am-InGaZnO₄, O atom (neighbours In at 2.09 Å (which has 5 O), In at 2.10 Å (5 O), In at 2.14 Å (5 O); 2.63 Å from the defect) at an O vacancy (charge +2; the missing O was bonded to 2 In and 2 Zn; nearest metals Zn at 2.2 Å, In at 2.4 Å, In at 2.4 Å, Ga at 3.0 Å and Zn at 3.5 Å), 1 eV broadening, energies calibrated against the measured ZnO peak; r²SCAN with half a core hole (remark: not checked against measurements; a learned potential made the glass; includes a lasting rearrangement of the glass); oxygen K-edge photoabsorption cross section at peak 1 of 3: 0.98 Mb; σ_peak (O K-edge, 2nd of 3 peaks): 0.72 Mb; O K-edge XAS peak height (absolute cross section, 3rd of 3 peaks): 0.73 Mb